Calculated properties

K₂PbGe₂Te₄ [No. 12] / GGA-PBEsol / effective mass of electrons: 0.21 m₀
Cd6S5Te [R3] / r²SCAN / effective mass of electrons: 0.14 m₀
Cu₃POSe₃ [No. 8] / r²SCAN / effective mass of electrons: 0.23 m₀
C₆H₄S₄ [No. 2] / PBEsol+D3 / effective mass of electrons: 5.57 m₀
MgCd₃SSe₃ [No. 156], biaxial ε∥ = -3%, (0001) plane / vdW-DF3-opt1 / effective mass of electrons: 0.10 m₀
Ga₃Al₂P₃As₂ [No. 160] / r²SCAN / effective mass of electrons: 0.38 m₀
In2GaAlS4 [I-4] / GGA-PBEsol / effective mass of electrons: 0.34 m₀
In₂AlGa₃Se₆ [No. 1], atomic ordering with P1 symmetry / rev-vdW-DF2 / effective mass of electrons: 0.20 m₀